compound, symmetry, system, functional, remark, result
GaN, -, "interstitial N complexed with P incorporated on the N sublattice, q = +1", r2SCAN, -, "N Bader charge (one atom, 3.9 Å from the defect center) -1.59 e; Ga Bader charge (one atom, 5.0 Å from the defect center) 1.60 e"
gaseous Ta(CH2Ph)Cl4, -, name: (benzyl)tetrachlorotantalum, binary-encounter-Bethe (BEB) theory on Hartree-Fock orbitals with an ωB97M-V threshold, not checked against measurements; Hartree-Fock's electronic state may differ from DFT's, Maxwellian-averaged ionization rate coefficient at an electron temperature of 2 eV 6.6e-16 m³/s; Maxwellian-averaged ionization rate coefficient at an electron temperature of 3 eV 5.5e-15 m³/s; Maxwellian-averaged ionization rate coefficient at an electron temperature of 5 eV 3.7e-14 m³/s; Maxwellian-averaged ionization rate coefficient at an electron temperature of 10 eV 2e-13 m³/s
polar Pca2₁ phase of HfO2 with 12.5 cat.% La and F on 6.25% of anion sites, -, "zero stress, single Hf28La4O60F4 SQS cell, homogeneous polarization switching with polar and spacer layers interchanged", LDA, not checked against measurements; the band's highest image may be no saddle; another path to the same state is lower, energy barrier for polarization reversal 136.6 meV per formula unit
amorphous Al2O3 with 7.2 OH/nm², -, "reaction [C4H10O3P]* + Mo(cht)(CO)3 → [C4H10O3P]Mo(cht)(CO)2* + CO (Mo(cht)(CO)3 = tricarbonyl(cycloheptatriene)molybdenum) at a full inhibitor layer of butylphosphonic acid (bound by BuPO3H2 + OH* → PC4H10O3* + H2O; 5.4 per nm²), less one molecule per cell,, 1.11 nm² supercell, gas pressure 10 Pa", transition-state theory on rev-vdW-DF2//r2SCAN+rVV10, not checked against measurements; an unconfirmed saddle; one patch of a glass that a learned potential made; the reference layer relaxed to a lower form; the slab has a lower form; with estimated vibrations, Arrhenius activation energy of the surface reaction starting from the adsorbed state at 250 °C 2.27 eV; log10 of the rate constant from the adsorbed state in s⁻¹ at 250 °C -10.0; log10 of the rate constant of the reverse reaction in s⁻¹ at 250 °C 11.7; log10 of the reactive sticking probability at 250 °C -22.7
amorphous In-Ga-Zn oxide (In:Ga:Zn = 1:1:4), -, "O atom (bonded to 1 In and 3 Zn; 3.00 Å from the defect) at an O vacancy holding one H (charge -1; as H on metal; the missing O was bonded to 1 In, 1 Ga and 2 Zn; nearest metals Zn at 1.6 Å, In at 1.6 Å, Zn at 2.1 Å, Zn at 2.4 Å and Ga at 2.9 Å)", HSE06 on r2SCAN geometries, "such values missed their lab check; a learned potential made the glass; it may ionize in a larger cell; metals trap two of the electrons, and in HSE06 such forms are almost never as stable as charge +1", ¹⁷O quadrupolar coupling constant C_Q -1.07 MHz
aqueous deprotonation with ligand loss [Co(C3H3O4)(H2O)5]⁺ → [Co(C3H2O4)(H2O)4] + H2O + H⁺, -, "ligand, in any protonation state: malonate", PBE0-D3(BJ)/SMD//B3LYP-D4 with 12 explicit outer waters, the same calculation in ωB97M-V/SMD missed its lab check; the method's mean absolute error on like measurements is 2.2 log units, acid ionization constant (pK_a) at 25 °C 0.1
amorphous HfO2 with 6.7 OH/nm², -, "HfI4 adsorbed on a full inhibitor layer of aniline (bound by aniline + OH* → C6H6N* + H2O; 4.2 per nm²), lateral cell area: 1.19 nm²", ωB97M-V//r2SCAN+rVV10, not checked against measurements; one patch of a glass that a learned potential made, "adsorption energy for molecular (undissociated) adsorption, negative if favorable -0.72 eV"
interstitial H near the SiO2/GaN interfaces on both polar faces, -, "3.9 Å from interface 2 into the amorphous SiO2 layer, N-polar GaN(000-1) in contact with a-SiO2, +1 charge state bonded to 1 O, -1 charge state bonded to 1 Ga", HSE06, one site in one model; this method missed its lab check, "isotropic part of the 1H hyperfine tensor at the atom with the largest spin, charge state 0 1444.8 MHz"
"(Al_Hf, V_O) defect pair at the 180° domain wall parallel to (010) in the polar orthorhombic Pca2₁ phase of Hf0.5Zr0.5O2", -, "cation layers stacked alternately along c, same tetragonal pattern and aligned polar layers across the wall, defect (q = +1) on nonpolar parent sites (0, 0, 0) and (0.25, -0.25, 0.25), O site of coordination number 3, one defect for every 53 Å² of wall", PBEsol on r2SCAN+rVV10 geometries, "not checked against measurements; the defect partly reverses its neighbours; uncorrected for its images' field, which can attract the wall", abs(ΔE) between the two domains 0.638 eV
bare (100) face of TiN, -, "reaction HexSH → C6H13S* + H* (by S-H scission, on the surface's metal atoms; HexSH = hexanethiol), lateral cell area: 1.16 nm²", optB88-vdW//r2SCAN+rVV10, not checked against measurements, adsorbed-product state energy with respect to the isolated reactants (with annealing of the surface) -1.63 eV
cubic TiSrO3, Pm-3m, Al interstitial defect, DD-RSH-CAM, -, minimum Al–O interatomic distance in charge state +3 1.76 Å
CHC adsorbed on N-precovered Rh(111) with 4.0 N atoms per nm², -, simulation cell of 1.01 nm² in the surface plane, rev-vdW-DF2, this method missed its lab check on clean surfaces, formation energy relative to CH4(g) and H2(g) 2.87 eV; weakening of adsorption relative to the clean surface (positive if weaker) 0.43 eV
otherwise H-covered 3C-SiC(001)-2×1, -, "band of the Si-H stretch of SiH bonded to two C and Si (one mode per cell) at the reacting site after the step C2H2(g) → C2H2* (at the two atoms of one dimer (bare Si and bare Si)), lateral cell size 1.5 nm²", PBEsol, the product may have lower forms, average interatomic distance in the bonds that stretch 1.506 Å
"In-Ga-Zn oxide (amorphous, 2:1:2 metal atomic ratio)", -, "Zn atom (bonded to 4 O; 3.73 Å from the defect) at interstitial H (charge -1; as a hydroxyl; nearest metals Zn at 2.5 Å, In at 2.7 Å, Ga at 2.7 Å, Ga at 2.9 Å and Ga at 3.0 Å)", LAK on r2SCAN geometries, "such values missed their lab check; a learned potential made the glass; it may ionize in a larger cell; metals trap two of the electrons, and in HSE06 such forms are almost never as stable as charge +1; includes a lasting rearrangement of the glass; the sign means little, as η is near 1", zinc-67 quadrupolar coupling C_Q 18.6 MHz
stepped Ir(211) with one Ir atom at a depth of 2.2 Å replaced by Ta, -, -, RPBE on rescaled rev-vdW-DF2 geometries, the same calculation in rev-vdW-DF2 missed its lab check on pure metals, Ta_Ir defect formation energy with chemical potentials from solid Ta and solid Ir -2.44 eV; E_segr from a like site at 4.6 Å depth to this site (negative if exothermic) -0.48 eV
"initially bare MgO(100), after adsorbing 2.8 HCl per nm²", -, "reaction HCl(g) → HCl(surface, split or whole), 1.41 nm² cell", rev-vdW-DF2//r2SCAN+rVV10, "not checked against measurements; a rebuilt layer, which a real surface needn't reach", mean energy change of the reaction on going from zero to this coverage -1.23 eV; mean ΔE_rxn from 0.7 nm⁻² up to this coverage -1.26 eV
gaseous P(SH)3, -, name: tris(sulfanyl)phosphine, CCSD(T)//ωB97X-D3(BJ), not checked against measurements, vertical IP 8.85 eV; adiabatic ionisation energy 8.49 eV; adiabatic electron affinity (AEA) with the anion as a loose complex of fragments 1.26 eV; VDE (anion optimizes to a loose complex of fragments) 1.93 eV
bare Ru(0001), -, "tricarbonyl(2,3-dimethylbutadiene)ruthenium adsorbed on a full inhibitor layer of (dimethylamino)trimethylsilane (bound by SiMe3(NMe2) → SiC5H14N* + ½ H2; 1.9 per nm²), less one molecule per cell,, 1.57 nm² cell", transition-state theory on optB88-vdW//r2SCAN+rVV10, not checked against measurements; with estimated vibrations, Arrhenius desorption activation energy of the intact molecule at 250 °C 3.51 eV; decadic logarithm of the molecular desorption rate constant in s⁻¹ at 150 °C -22.0; decadic logarithm of the molecular desorption rate constant in s⁻¹ at 250 °C -14.0; decadic logarithm of the molecular desorption rate constant in s⁻¹ at 350 °C -8.6
"Pca2₁ HfO2 with 9.38% Cd on cation sites, compensated by vacancies on 4.69% of O sites", -, "cell and ions relaxed to zero stress, single Hf29Cd3O61 SQS cell, single-domain state, 1 along the long axis, 3 along P measured from the fluorite phase", LDA, not checked against measurements, "piezoelectric coefficient d33 -2.4 pm/V; piezoelectric coefficient d31 0.7 pm/V; piezoelectric coefficient d32 -2.4 pm/V; piezoelectric coefficient d15 3.8 pm/V; piezoelectric coefficient d24 8.1 pm/V; thin-film piezoelectric coefficient d33,f along c, substrate-clamped -3.08 pm/V"
Ta, Im-3m, "interstitial O, under 1 bar of O2, if no compound forms", r2SCAN, "this method missed its lab check on heats of solution; beyond the dilute limit, so only a formal value", common logarithm of the equilibrium O-to-host atom ratio in solid solution at 100 °C 51.8; common logarithm of the equilibrium O-to-host atom ratio in solid solution at 400 °C 26.9; common logarithm of the equilibrium O-to-host atom ratio in solid solution at 800 °C 15.4
"(Li, Hf)-codoped w-AlN with Li on 8.33% and Hf on 16.7% of cation sites", -, "stress-free, Al36Hf8Li4N48 SQS supercell, one configuration", PBEsol, -, clamped static relative permittivity perpendicular to the c axis 9.74; static dielectric constant along c at fixed strain 12.60
wurtzite AlN with Sc on 25% of the cation sites, -, "(0001) film at +2% biaxial strain, one quasi-random Al36Sc12N48 cell, single domain", PBEsol, not checked against measurements, "stress-form piezoelectric constant (e33) 3.10 C m⁻²; stress-form piezoelectric constant (e31) -0.71 C m⁻²; stress-form piezoelectric constant (e15) -0.15 C m⁻²; piezoelectric stress constant e31,f of a clamped thin film -2.97 C m⁻²"
single Fe atom on freestanding 1H-NbS2 monolayer with an S divacancy formed by removing the top and bottom S atoms of one column, -, -, RPBE on rev-vdW-DF2 geometries, not checked against measurements; assumes that the spin changes freely, trans-sheet penetration energy barrier measured from the as-landed position 1.74 eV
"HfO2:Si (Pca2₁, Si on 6.25% of cation sites)", -, "Hf30Si2O64 SQS (one configuration), (001) film, in-plane strain -1% biaxial, single domain, long axis labelled 1, polarization axis labelled 3 with its sense taken from the fluorite parent", LDA, not checked against measurements, elastic tensor component C11 390 GPa; elastic tensor component C22 406 GPa; elastic tensor component C33 422 GPa; elastic tensor component C23 153 GPa; elastic tensor component C13 128 GPa; elastic tensor component C12 164 GPa
amorphous In-Ga-Zn oxide (In:Ga:Zn = 1:3:6), -, "O atom (bonded to 1 In, 2 Ga and 1 Zn; 3.15 Å from the defect) at an O vacancy (charge 0; the missing O was bonded to 1 Ga and 3 Zn; nearest metals Zn at 1.4 Å, Zn at 1.6 Å, Zn at 2.0 Å, Ga at 2.5 Å and Zn at 2.9 Å)", r2SCAN, not checked against measurements; a learned potential made the glass; with the core hole its sign may differ, "initial-state O 1s binding energy relative to the average for oxygen in the defect-free film 0.27 eV; initial-state contribution to the O 1s binding energy shift, referenced to the same atom with no defect present 0.34 eV"
α-quartz SiO2, P3221, "F on O's site next to P on Si's site, charge -1, spin 1/2, about C1 symmetry, nucleus: Si with 3 O at 1.67 to 1.71 Å, 1 F at 1.69 Å and 1 P at 2.47 Å, 2.47 Å from the atom with the most spin", PBEsol on HSE06 geometries, this charge is never the stable one, ∫(ρ↑ − ρ↓) dV over the atom's Voronoi cell 0.242 electrons
Ti on Mo's site beside an adatom of H in free-standing monolayer 2H-MoTe2, -, -, rev-vdW-DF2, "the same atoms are lower as another defect; a lower bound, as the guest's own compounds aren't counted; not checked against measurements", "neutral defect formation energy under Mo-rich conditions, with Ti referenced to hcp Ti and H to H2 gas 0.00 eV; neutral defect formation energy under Te-rich conditions, with Ti referenced to hcp Ti and H to H2 gas -0.53 eV"
Si, Fd-3m, "Sb substituting for Si at the 90° Shockley partial, Burgers vector 1/6⟨112⟩, line along ⟨110⟩, glide plane (111), core structure: glide set, with the single-period reconstruction, one defect per 15.4 Å of line", r2SCAN, not checked against measurements, "charge transition level ε(+1/0) at the dislocation core, relative to the bulk VBM 0.53 eV"
a single Ru adatom on Co(0001) with Bi in a quarter of its top layer, -, -, transition-state theory on r2SCAN+rVV10 with RPBE's prefactor, "not checked against measurements; the search for paths was incomplete; the adatom is metastable, as it's lower once it enters or rearranges the surface; the added element's arrangement is assumed", single-path hopping rate in the most favorable direction at 25 °C 2600 s⁻¹; single-path hopping rate in the most favorable direction at 100 °C 160000 s⁻¹; single-path hopping rate in the most favorable direction at 250 °C 1.7e+07 s⁻¹; single-path hopping rate in the most favorable direction at 400 °C 2.3e+08 s⁻¹
"aqueous GeHF2-SiH3 + OH⁻ reaction (Ge–Si cleavage, SiGe cluster model)", -, "associative attack at 1 molar etchant, with 3 more water molecules included explicitly", ωB97M-V/SMD//B3LYP-D4, "this method missed its lab check; rough, as its top isn't a saddle; ωB97M-V's barriers for Ge and SiGe are far above those from measured etch rates", maximum Gibbs energy rise from the reactants or any minimum to a later transition state at 25 °C 131.6 kJ mol⁻¹; common logarithm of the transition-state theory (TST) rate per bond per second in 1 molar etchant at 25 °C -10.3; base-10 logarithm of the second-order rate constant per bond in L/(mol·s) from the Eyring equation at 25 °C and infinite dilution -1.5
amorphous InGaZnO4 of low density (4.75 g/cm³), -, "O atom (bonded to 2 In and 1 Zn; to 2 In, 1 Ga and 1 Zn without the defect; 3.28 Å from the defect) at interstitial H (charge +1; as a hydroxyl; nearest metals In at 2.6 Å, In at 2.6 Å, Zn at 2.8 Å, In at 2.8 Å and Zn at 3.0 Å)", HSE06 on r2SCAN geometries, such values missed their lab check; a learned potential made the glass, ¹⁷O quadrupolar coupling constant C_Q 4.67 MHz
amorphous TiO2 with 4.1 OH/nm², -, "reaction Ru(tmm)(CO)3 → Ru(tmm)(CO)2* + CO (Ru(tmm)(CO)3 = tricarbonyl(trimethylenemethane)ruthenium) at a full inhibitor layer of acetylacetone (enol) (bound by Hacac + OH* → C5H7O2* + H2O; 2.0 per nm²), lateral cell area: 1.46 nm²", rev-vdW-DF2//r2SCAN+rVV10, not checked against measurements; an unconfirmed saddle; one patch of a glass that a learned potential made, "transition-state level, with the zero of energy at the separated reactants 1.44 eV; ΔE‡ (from the adsorbed state) 2.14 eV; change in transition-state energy on inhibition, inhibited minus uninhibited, most favourable site on each surface 0.38 eV"